DFT results

Compound  Space group  Case  Functional  Remark  Result
trigonal Hf2TiSe4Te2  P3m1  +2.4% (0001) biaxial strain, out-of-plane dimension fixed  r²SCAN+D3(BJ)  doubtful  N(E) within ~0.2 eV of E_F 0.098 states/eV per atom
CaZn2NSb  Pmmm  at 3 GPa  DFT (PBE)  -  N(E) within ~0.2 eV of E_F 0.273 states/eV per atom
orthorhombic MgBi2  Cmcm  -  DFT (PBEsol)  doubtful  N(E) within ~0.2 eV of E_F 0.524 states/eV per atom
orthorhombic TiMo3N2  Imm2  -  DFT (PBEsol)  -  N(E) within ~0.2 eV of E_F 0.382 states/eV per atom
trigonal Co5Cu  P-3m1  +1.6% (0001) biaxial strain, out-of-plane dimension fixed  DFT (PBE)  -  N(E) within ~0.2 eV of E_F 1.086 states/eV per atom; spin polarization ratio near the Fermi energy -70.66 %; largest local spin magnetic moment μ_spin 1.690 Bohr magnetons; mean in-plane normal stress in the tension-positive convention 6.958 GPa
monoclinic Pd7Cu3  C2  -  DFT (PBE)  -  N(E) within ~0.2 eV of E_F 1.282 states/eV per atom
tetragonal Ag3Se2  P-421m  fixed Cu3Se2 cell  DFT (PBE)  -  N(E) within ~0.2 eV of E_F 0.634 states/eV per atom
tetragonal HfTa2Nb2N5  I4/mmm  -  DFT (PBE)  -  N(E) within ~0.2 eV of E_F 0.360 states/eV per atom
CsCl-type NiSi  -  -  DFT (PBEsol)  -  N(E) within ~0.2 eV of E_F 0.319 states/eV per atom; average v_F 6.869 10⁵ m/s
rock-salt NbC  -  -  DFT (r2SCAN)  -  N(E) within ~0.2 eV of E_F 0.350 states/eV per atom; average v_F 8.501 10⁵ m/s
hexagonal Pd3Ni3GeSi2  P-6  at 16 GPa  DFT (PBEsol)  -  N(E) within ~0.2 eV of E_F 0.224 states/eV per atom
hexagonal Cu3Sn  P-6m2  -  DFT (LDA)  -  N(E) within ~0.2 eV of E_F 0.377 states/eV per atom
monoclinic TaNbW2  P2/m  uniaxially strained by -3% along [100], zero transverse strain  DFT (PBE)  -  N(E) within ~0.2 eV of E_F 0.624 states/eV per atom
monoclinic Ni4Hg3Sn3  P2/m  +1.5% (001) biaxial strain  DFT (LDA)  -  N(E) within ~0.2 eV of E_F 0.438 states/eV per atom; E_strain 3.738 meV/atom; mean in-plane normal stress in the tension-positive convention 2.328 GPa
trigonal VReSTe3  P3m1  at 1 GPa  r²SCAN+D3(BJ)  -  N(E) within ~0.2 eV of E_F 0.977 states/eV per atom
monoclinic BiVS4  P2/m  -  PBE+D3(BJ)  doubtful: the average over energy may be far from the value at the Fermi level itself, and can even change the other way  N(E) within ~0.2 eV of E_F 0.344 states/eV per atom